Calculations on Cd2Mg2SeTe3 (space group R3m) with DFT-PBEsol yield an average electron effective mass of 0.12 mₑ.

With WC, we obtain for Zn6HfO8 (space group Fm-3m) an average electron effective mass of 0.21 mₑ.

Calculations on LiAlSn2O6 (space group R3) with mBJ yield an average electron effective mass of 0.41 mₑ.

With DFT-PBEsol, we obtain for Mg3Cd2ZnSe6 (space group P3m1) an average electron effective mass of 0.12 mₑ.

Calculations on Sr2TlTaO6 (space group Fm-3m) with DFT-HSE06 yield an average electron effective mass of 0.37 mₑ.

Calculations on Ag2Al2Se3Te (space group C2) with SCAN yield an average electron effective mass of 0.15 mₑ.

Calculations on Ag2Hg2P2Se7S (space group P1) with DFT-PBEsol yield an average electron effective mass of 0.12 mₑ.

Calculations on LiYSSe (space group R3m) with DFT-r2SCAN yield an average electron effective mass of 0.46 mₑ.